Simulation summary

At the r2SCAN meta-GGA level, the (01-12) surface of CaCu2Al (space group R-3m) shows a WF of 3.3 eV.
At the r2SCAN meta-GGA level, the (01-12) surface of Chevrel-phase Mo6S8Sm shows a WF of 5.1 eV.
According to r2SCAN meta-GGA, the (1 0 1) surface of C2TmW (space group Pnma, no. 62) has a WF of 2.8 eV.
According to r2SCAN meta-GGA, the (1 1 2) surface of Pt5SbSi (space group P4/mmm, no. 123) has a WF of 5.2 eV.
At the r2SCAN meta-GGA level, the (1 1 0) surface of Al3TaZr4 (space group I4/mcm, no. 140) shows a WF of 4.1 eV.
At the r2SCAN meta-GGA level, the (0 1 0) surface of HfNb3 (space group Immm, no. 71) shows a WF of 4.6 eV.
According to r²SCAN+rVV10, the (10-10) surface of C14 Laves phase Tc2Y has a WF of 3.2 eV.
At the r2SCAN meta-GGA level, the (1 0 1) surface of Nb2Si (space group I4/mcm, no. 140) shows a WF of 3.8 eV.
At the DFT (PBEsol) level, the (1 1 1) surface of La3Si (space group Pnma, no. 62) shows a WF of 2.6 eV.
According to r2SCAN meta-GGA, the (11-20) surface of Al9Co2Rb (space group P6/mmm, no. 191) (NSP calculation) has a WF of 3.9 eV.
According to r²SCAN+rVV10, the (2 1 1) surface of AlHf4In5 (space group P4/m, no. 83) has a WF of 4.3 eV.
According to r2SCAN meta-GGA, the (101) surface of ZrFeIr (space group Imma) has a WF of 3.5 eV.